Computed values

At the LAK + Boltzmann transport with a constant relaxation time level, tetragonal AuHf2 (I4/mmm) (relaxed using the r2SCAN functional) (remark: the same calculation in r2SCAN missed its lab check on Hall coefficients for a constant mean free path) shows an ordinary low-field Hall coefficient RH for B ∥ a at 295 K (negative for electrons) of 8.68 ×10⁻¹⁰ m³/C, a 295 K low-field ordinary Hall coefficient (B along c, electrons negative, holes positive) of 1.61 ×10⁻¹⁰ m³/C and a low-field ordinary Hall constant at 295 K, averaged over field directions (positive if hole-like) of 6.33 ×10⁻¹⁰ m³/C.

At the HSE06 on r2SCAN geometries level, an H atom (of a hydroxyl; nearest O at 0.983 and 1.72 Å; its O has In at 2.19 Å (which has 6 O), In at 2.20 Å (6 O)) at interstitial H (charge +1; as a hydroxyl; nearest metals In at 2.4 Å, In at 2.8 Å, In at 2.8 Å, In at 2.9 Å and Ga at 3.0 Å) in amorphous In-Ga-Zn oxide (In:Ga:Zn = 4:1:1) (remark: such values missed their lab check, which had only other elements; a learned potential made the glass) shows a ²H QCC (C_Q) of 0.242 MHz and an electric field gradient asymmetry parameter of 0.08.

According to HSE06 on r2SCAN+rVV10 geometries, Mg-Zr co-doped wurtzite AlN with 16.7% Mg and 16.7% Zr on the cation sites (stress-free, one Al32Mg8Zr8N48 SQS, homogeneous ferroelectric reversal along the path through the layered-hexagonal nonpolar reference) has a computed VBM–CBM gap (at the transition state) of 1.96 eV.

According to LAK ΔSCF on r2SCAN geometries, a Ga atom (with a share of the trapped electrons; neighbours O at 1.86, 1.88 and 1.90 Å; nearest metal In at 2.64 Å; 2.19 Å from the defect) at an O vacancy holding one H (charge -1; as H on metal; the missing O was bonded to 2 Ga and 1 Zn; nearest metals Ga at 2.0 Å, Ga at 2.2 Å, In at 2.6 Å, Zn at 2.6 Å and Ga at 3.3 Å) in a-InGaZnO4 at a low density of 5.24 g/cm³ (remark: not checked against measurements; a learned potential made the glass; it may ionize in a larger cell; metals trap two of the electrons, and in HSE06 such forms are almost never as stable as charge +1; without the cell's charged background, about 0.2 eV higher per unit of positive charge) has a Ga 2p binding energy relative to the average for gallium in the defect-free film of -0.52 eV.

According to r2SCAN on r2SCAN+rVV10 geometries, a C atom (bonded to 3 H and Si; one of 3 alike) of intact adsorbed SiMe3Cl on pristine Cu(111) (adsorbate coverage of 1.14 per nm²) has a Bader atomic charge q(C) in the electronic ground state of -0.78 e and a CLS_max − CLS_min for C 1s over like atoms (initial state) of 0.16 eV.

According to PBEsol + transition-state theory with r2SCAN vibrations, cubic Al2Au (Fm-3m) (0.2 atomic percent excess gold) (remark: the same calculation in r2SCAN missed its lab check on diffusion in compounds; a lower path may exist) has an activation energy for net-transport (non-tracer) diffusion of whole formula units at 300 °C of 2.13 eV, a base-10 logarithm of the diffusion coefficient for net transport of the compound as whole formula units, non-tracer, in cm²/s, at 100 °C of -30.1, a base-10 logarithm of the diffusion coefficient for net transport of the compound as whole formula units, non-tracer, in cm²/s, at 300 °C of -20.2 and a base-10 logarithm of the diffusion coefficient for net transport of the compound as whole formula units, non-tracer, in cm²/s, at 400 °C of -17.4.

At the rev-vdW-DF2 level, the reaction Ru(C6H6)(chd)* → Ru(cyclo[CCHCHCHCHCH])(chd)* + H* on Ru(10-11) (chd: 1,3-cyclohexadiene) shows a C–H distance in the transition state, breaking bond of 1.58 angstrom, a rigid-slab imaginary frequency at the first-order saddle point, given as a positive number of 914 cm⁻¹, a net Bader charge of the adsorbate at the transition state of -0.43 e and a ΔZPE‡ (forward) of -0.23 eV.

According to RPBE-D3//r2SCAN+rVV10, SiMe3(NHSiMe3) adsorbed on β-Si3N4(0001) with 6.0 NH2 and 6.0 NH per nm² (molecular adsorption, coverage 0.67 nm⁻²) (remark: not checked against measurements) has an electronic adsorption energy ΔE_ads, exothermic negative of -0.69 eV.

According to DFT-HSE06, interstitial O near the interface of SiO2 on Si(001) under 1.5% biaxial compression (bonded to 2 Si (charge 0) or 2 Si (charge -2), 0.1 Å into Si from interface 1) (remark: one site in one model) has a total spin magnetization in charge state 0 of 0.00 μB, a nearest-neighbor distance of the O atom, to Si, charge state 0 of 1.616 angstrom and an atomic charge of O in the intrinsic atomic orbital basis, charge state 0 of -0.90 e.

According to ωB97X-D3(BJ), gaseous Al(OSiH3)⁺ (doublet, cation of: (siloxo)aluminium) has an Al–O distance of 1.612 angstrom.

At the DFT-r2SCAN level, slip by 1/2[1-10] on (111) in PbTe (Fm-3m) (remark: not checked against measurements; the crystal is soft or unstable, so it depends on the cell's height) shows an unstable SFE with both in-plane and out-of-plane relaxation of 260 mJ/m² and a normalised shear displacement at the peak of the γ-line, relaxed laterally and along the normal of 0.6.

According to RPBE//rev-vdW-DF2, the reaction Mo(C6H6)(CO)3* → Mo(CO)3* + C6H6* on Mo(110) precovered with 11.4 O per nm² (1.75 nm² cell) (remark: the layer has a lower arrangement that the search missed; the surface itself rearranges; the layer rearranges into a higher form than its reference, and a lower one may exist; only an estimate, as no saddle converged; the clean surface's cell may differ in width; the clean surface's value is doubtful) has a transition-state energy relative to that on the clean surface, both referenced to the gas phase of 5.26 eV.